DFT results

- alpha-Mg: LDA (VWN) (remark: doubtful) mean Fermi velocity 9.578 10⁵ m/s
- rhombohedral AgPS$_2$ (space group #148): PET-MAD-S 1.6 (machine-learned potential) volume 21.5 Å³ per atom
- W2MoSi6 (space group C222), +2.4% biaxial strain in the (100) plane: DFT (PBEsol) volume 13.8 Å³ per atom
- trigonal GaAl$_4$InN$_6$ (space group #156): GW (G0W0 from PBE) calculated band gap 2.76 eV